Simulation summary

crystal & functional & remark & result \\
\hline
amorphous Ga$_{0.7}$Si$_{0.3}$O$_{1.65}$ & r2SCAN+rVV10 & a learned potential made the glass & phonon heat capacity C$_v$(100 K) in the harmonic approximation 0.218 J g⁻¹ K⁻¹; phonon heat capacity C$_v$(150 K) in the harmonic approximation 0.329 J g⁻¹ K⁻¹; phonon heat capacity C$_v$(200 K) in the harmonic approximation 0.418 J g⁻¹ K⁻¹; phonon heat capacity C$_v$(250 K) in the harmonic approximation 0.488 J g⁻¹ K⁻¹; phonon heat capacity C$_v$(300 K) in the harmonic approximation 0.544 J g⁻¹ K⁻¹; phonon heat capacity C$_v$(400 K) in the harmonic approximation 0.622 J g⁻¹ K⁻¹ \\
amorphous Si$_{0.57}$Ba$_{0.27}$B$_{0.16}$O$_x$N$_y$ (N/(N+O) = 0.55) & r2SCAN+rVV10 & a learned potential made the glass & phonon heat capacity C$_v$(500 K) in the harmonic approximation 0.620 J g⁻¹ K⁻¹; phonon heat capacity C$_v$(600 K) in the harmonic approximation 0.657 J g⁻¹ K⁻¹ \\
amorphous Co$_{73}$Cu$_{10}$Ta$_{17}$ & r2SCAN & a learned potential made the glass; some cells are partly ordered & phonon heat capacity C$_v$(100 K) in the harmonic approximation 0.183 J g⁻¹ K⁻¹; phonon heat capacity C$_v$(150 K) in the harmonic approximation 0.239 J g⁻¹ K⁻¹; phonon heat capacity C$_v$(200 K) in the harmonic approximation 0.266 J g⁻¹ K⁻¹; phonon heat capacity C$_v$(250 K) in the harmonic approximation 0.281 J g⁻¹ K⁻¹; phonon heat capacity C$_v$(300 K) in the harmonic approximation 0.290 J g⁻¹ K⁻¹; phonon heat capacity C$_v$(400 K) in the harmonic approximation 0.299 J g⁻¹ K⁻¹ \\
amorphous Ti58Ca24La12W6 & r2SCAN & a learned potential made the glass; the alloy has partly unmixed & phonon heat capacity C$_v$(100 K) in the harmonic approximation 0.263 J g⁻¹ K⁻¹; phonon heat capacity C$_v$(150 K) in the harmonic approximation 0.318 J g⁻¹ K⁻¹; phonon heat capacity C$_v$(200 K) in the harmonic approximation 0.343 J g⁻¹ K⁻¹; phonon heat capacity C$_v$(250 K) in the harmonic approximation 0.356 J g⁻¹ K⁻¹; phonon heat capacity C$_v$(300 K) in the harmonic approximation 0.364 J g⁻¹ K⁻¹; phonon heat capacity C$_v$(400 K) in the harmonic approximation 0.372 J g⁻¹ K⁻¹ \\
amorphous B$_{20}$Co$_{51}$Fe$_{29}$ & r2SCAN & a learned potential made the glass & phonon heat capacity C$_v$(100 K) in the harmonic approximation 0.227 J g⁻¹ K⁻¹; phonon heat capacity C$_v$(150 K) in the harmonic approximation 0.324 J g⁻¹ K⁻¹; phonon heat capacity C$_v$(200 K) in the harmonic approximation 0.383 J g⁻¹ K⁻¹; phonon heat capacity C$_v$(250 K) in the harmonic approximation 0.420 J g⁻¹ K⁻¹; phonon heat capacity C$_v$(300 K) in the harmonic approximation 0.444 J g⁻¹ K⁻¹; phonon heat capacity C$_v$(400 K) in the harmonic approximation 0.472 J g⁻¹ K⁻¹ \\
amorphous Si$_{0.48}$B$_{0.18}$Zn$_{0.18}$K$_{0.16}$O$_{1.49}$ & r2SCAN+rVV10 & a learned potential made the glass; the cells have voids & phonon heat capacity C$_v$(100 K) in the harmonic approximation 0.309 J g⁻¹ K⁻¹; phonon heat capacity C$_v$(150 K) in the harmonic approximation 0.434 J g⁻¹ K⁻¹; phonon heat capacity C$_v$(200 K) in the harmonic approximation 0.535 J g⁻¹ K⁻¹; phonon heat capacity C$_v$(250 K) in the harmonic approximation 0.619 J g⁻¹ K⁻¹; phonon heat capacity C$_v$(300 K) in the harmonic approximation 0.689 J g⁻¹ K⁻¹; phonon heat capacity C$_v$(400 K) in the harmonic approximation 0.797 J g⁻¹ K⁻¹ \\
amorphous Si57B31Al12 oxynitride with 15% N & r2SCAN+rVV10 & a learned potential made the glass & phonon heat capacity C$_v$(100 K) in the harmonic approximation 0.262 J g⁻¹ K⁻¹; phonon heat capacity C$_v$(150 K) in the harmonic approximation 0.418 J g⁻¹ K⁻¹; phonon heat capacity C$_v$(200 K) in the harmonic approximation 0.554 J g⁻¹ K⁻¹; phonon heat capacity C$_v$(250 K) in the harmonic approximation 0.671 J g⁻¹ K⁻¹; phonon heat capacity C$_v$(300 K) in the harmonic approximation 0.771 J g⁻¹ K⁻¹; phonon heat capacity C$_v$(400 K) in the harmonic approximation 0.926 J g⁻¹ K⁻¹ \\
amorphous Ge$_{41}$Te$_{59}$ & r2SCAN+rVV10 & a learned potential made the glass & phonon heat capacity C$_v$(500 K) in the harmonic approximation 0.235 J g⁻¹ K⁻¹; phonon heat capacity C$_v$(600 K) in the harmonic approximation 0.236 J g⁻¹ K⁻¹ \\